Calculations on Ga$_{2}$RhMg$_{3}$ in Immm with r²SCAN yield an interband imaginary permittivity ε″ at 0.5 eV of 68, an interband imaginary permittivity ε″ at 0.75 eV of 34, an interband imaginary permittivity ε″ at 1 eV of 23, an interband imaginary permittivity ε″ at 1.25 eV of 22, an interband imaginary permittivity ε″ at 1.5 eV of 21 and an interband imaginary permittivity ε″ at 2 eV of 9.8.

Calculations on CuRhNi$_{2}$ in P4/mmm with r²SCAN yield a C$_{11}$ of 348 GPa, a C$_{12}$ of 116 GPa, a C$_{13}$ of 176 GPa, a C$_{33}$ of 258 GPa, a C$_{44}$ of 143 GPa and a C$_{66}$ of 81.9 GPa.

With r²SCAN, we obtain for RhInBi in F-43m a perceptual lightness L* of 82, an a* (CIELAB colour) of -6, a yellowness (b*) of 1 and a CIELAB chroma C* of 6.

Calculations on In$_{2}$MgBa$_{2}$P$_{4}$ in C2/m with r²SCAN+rVV10 yield a B/G ratio of 1.85, a longitudinal sound velocity of 4.33 km/s, a shear wave velocity of 2.43 km/s, a mean sound speed of 2.70 km/s, a Debye characteristic temperature of 273 K and a minimum lattice thermal conductivity of 0.59 W m-1 K-1.